wurtzite GaN (P63mc), P on N's site next to interstitial N, charge -1, C1 symmetry; PBEsol at r²SCAN's lattice; P-N bond distance at the defect site 1.696 Å